First-principles data

[r2SCAN meta-GGA] monoclinic V2Fe3Co4 (C2/m, no. 12): volume per atom = 12 Å3/atom
[r2SCAN+rVV10] monoclinic La4PdPtI2 (P2/m, no. 10): average net Bader charge per La atom = 1.44 e, average net Bader charge per Pd atom = -1.90 e, average net Bader charge per Pt atom = -2.20 e, average net Bader charge per I atom = -0.84 e
[HSE06 hybrid DFT] Sr5Mg19Ge12 (P-62m): calculated band gap = 0.0 eV
[r2SCAN meta-GGA] monoclinic La2CrVS6 (P21/c, no. 14): elastic constant C44 = 57.5 GPa, elastic constant C55 = 38.7 GPa, elastic constant C66 = 38.1 GPa, elastic constant C15 = -1.8 GPa, elastic constant C25 = 0.3 GPa, elastic constant C35 = 4.1 GPa
[r2SCAN+rVV10] monoclinic Rb2TbHoTe4 (P2/m, no. 10): E(VB) − E(VB−1) = 0.00 eV
[r2SCAN meta-GGA] trigonal FrP3O8 (P-3, no. 147): electron DOS effective mass = 0.48 m₀, conduction band effective density of states N_c at room temperature = 8.5e+18 cm⁻³, CB1–CB2 separation = 1.63 eV, m_h = 4.1 m₀, density of states effective mass of holes = 6.5 m₀, effective DOS N_v (T = 300 K) = 4.1e+20 cm⁻³
[r2SCAN meta-GGA] tetragonal Ti3AuGa2 (P4/mmm, no. 123): Ti–Ga nearest-neighbor distance = 2.78 Å, d_NN(Au–Au) = 2.84 Å
[HSE06 hybrid DFT] CsRbCu2ZrSe4 (P2): calculated band gap = 2.6 eV
[r2SCAN meta-GGA] tetragonal Li2Hg2In (P4/mbm, no. 127): 5d orbital population per Hg atom (occupied states) = 9.9, band center ε_5d − E_F of occupied Hg states = -7.79 eV, 5s orbital population per In atom (occupied states) = 1.5, band center ε_5s − E_F of occupied In states = -5.15 eV, 5p orbital population per In atom (occupied states) = 2.7, band center ε_5p − E_F of occupied In states = -2.65 eV
[r2SCAN+rVV10] CuMnIn2Te4 (I-42m): average net Bader charge per Cu atom = 0.24 e, average net Bader charge per Mn atom = 0.88 e, average net Bader charge per In atom = 0.72 e, average net Bader charge per Te atom = -0.64 e
[r2SCAN meta-GGA] hexagonal Ba2YZn6 (P6/mmm, no. 191): density of states at the Fermi energy = 0.80 per eV per atom
[r2SCAN meta-GGA] tetragonal Ti3Sn (I4/mmm, no. 139): C_abs/V of a small sphere in water (400–700 nm) = 15 μm²/μm³, C_abs/V of a small sphere in water (700–1350 nm) = 4.3 μm²/μm³